Calculated properties

monoclinic Ca<sub>2</sub>Zn<sub>2</sub>Al<sub>3</sub> in C2/m | r²SCAN | Ca 3d PDOS at E<sub>F</sub> (states/eV/Ca atom) 0.52 | Zn 3d PDOS at E<sub>F</sub> (states/eV/Zn atom) 0.013 | Al 3p PDOS at E<sub>F</sub> (states/eV/Al atom) 0.42
Y2PtIn8 in P4/mmm | r²SCAN | Y 4d PDOS at E<sub>F</sub> (states/eV/Y atom) 0.48 | Pt 5d PDOS at E<sub>F</sub> (states/eV/Pt atom) 0.20 | In 5s PDOS at E<sub>F</sub> (states/eV/In atom) 0.094 | In 5p PDOS at E<sub>F</sub> (states/eV/In atom) 0.24
SrMg6Zn6 in Immm | r²SCAN | Sr 4d PDOS at E<sub>F</sub> (states/eV/Sr atom) 0.94 | Zn 3d PDOS at E<sub>F</sub> (states/eV/Zn atom) 0.005
SrCa2Ga6 in P6/mmm | r²SCAN | Sr 4d PDOS at E<sub>F</sub> (states/eV/Sr atom) 0.43 | Ca 3d PDOS at E<sub>F</sub> (states/eV/Ca atom) 0.36 | Ga 4s PDOS at E<sub>F</sub> (states/eV/Ga atom) 0.006 | Ga 4p PDOS at E<sub>F</sub> (states/eV/Ga atom) 0.39